Compound	Space group	System	Functional	Remark	Largest on-site spin moment [μ_B]
(001) Ti4SnTe8 surface	F-43m	5.6 Å film	DFT-HSE06	-	0.623
(110) TiRuFeGe surface	F-43m	4.2 Å film	r2SCAN+rVV10	doubtful	2.420